{"formula": "gaseous Zr(MeCp)Me(OMe)", "case": "name: methoxo(methyl)(methylcyclopentadienyl)zirconium", "xc": "ωB97X-D3(BJ)", "distance from the Zr centre to the nearest ligand C atom [angstrom]": 2.261, "max. central atom-ligand distance d(Zr-C) [angstrom]": 2.552, "R_Zr–O [angstrom]": 1.932, "C-Zr-MeCp angle [degrees]": 112, "C-Zr-O bond angle [deg]": 113, "MeCp-Zr-O angle [degrees]": 135}
{"formula": "gaseous ZrEt⁺", "case": "triplet, rearranged, cation of: ethylzirconium", "xc": "ωB97X-D3(BJ)", "minimum internuclear distance r_min(Zr–C) [angstrom]": 2.121}
{"formula": "gaseous Zr(MeCp)(NMe2)3", "xc": "PBE0-D3(BJ)", "minimum Zr-C distance from the central atom to a ligand [angstrom]": 2.544, "r_max(Zr–C), central atom to ligand [angstrom]": 2.569, "minimum Zr-N distance from the central atom to a ligand [angstrom]": 2.056, "r_max(Zr–N), central atom to ligand [angstrom]": 2.069, "IAO net atomic charge on the central zirconium atom [e]": 1.36, "Bader partial charge on the Zr centre [e]": 2.32}
{"formula": "gaseous ZrCp(NH2)⁻", "case": "doublet, anion of: amido(cyclopentadienyl)zirconium", "xc": "ωB97X-D3(BJ)", "remark": "a ground state's spin is unsure", "distance from the Zr centre to the nearest ligand C atom [angstrom]": 2.475, "max. central atom-ligand distance d(Zr-C) [angstrom]": 2.623, "R_Zr–N [angstrom]": 2.072, "Cp–Zr–N bond angle [deg]": 170}
{"formula": "gaseous ZrCpMe2⁺", "case": "singlet, cation of: (cyclopentadienyl)dimethylzirconium", "xc": "ωB97X-D3(BJ)", "distance from the Zr centre to the nearest ligand C atom [angstrom]": 2.160, "max. central atom-ligand distance d(Zr-C) [angstrom]": 2.461, "C–Zr–C angle [deg]": 103, "∠(C–Zr–Cp_cent) [deg]": 110}
{"formula": "gaseous ZrCp(OtBu)3", "xc": "PBE0-D3(BJ)", "minimum Zr-C distance from the central atom to a ligand [angstrom]": 2.554, "r_max(Zr–C), central atom to ligand [angstrom]": 2.566, "d_Zr-O (central atom-ligand bond) [angstrom]": 1.928, "IAO net atomic charge on the central zirconium atom [e]": 1.50, "Bader partial charge on the Zr centre [e]": 2.52}
{"formula": "gaseous ZrCp(NMe2)3", "xc": "PBE0-D3(BJ)", "minimum Zr-C distance from the central atom to a ligand [angstrom]": 2.529, "r_max(Zr–C), central atom to ligand [angstrom]": 2.578, "minimum Zr-N distance from the central atom to a ligand [angstrom]": 2.054, "r_max(Zr–N), central atom to ligand [angstrom]": 2.066, "IAO net atomic charge on the central zirconium atom [e]": 1.36, "Bader partial charge on the Zr centre [e]": 2.33}